fluorite-type NbH2 (Fm-3m) by RPBE//rev-vdW-DF2 (remark: not checked against measurements) => harmonic free energy of formation at 200 °C (from solid Nb and H2 gas at 1 bar) 0.100 eV/atom, harmonic free energy of formation at 300 °C (from solid Nb and H2 gas at 1 bar) 0.149 eV/atom, harmonic free energy of formation at 400 °C (from solid Nb and H2 gas at 1 bar) 0.199 eV/atom
F-covered InP(110) at a coverage of 5.4 F atoms/nm², starting from the clean surface, reaction 1/2 F2(g) → F(surface), 1.47 nm² cell by rev-vdW-DF2//r2SCAN+rVV10 (remark: r2SCAN+rVV10 missed its lab check on metals; a rebuilt layer, which a real surface needn't reach) => mean reaction energy (from zero up to this coverage) -3.29 eV, mean reaction energy (from 4.1 per nm² up to this coverage) -3.32 eV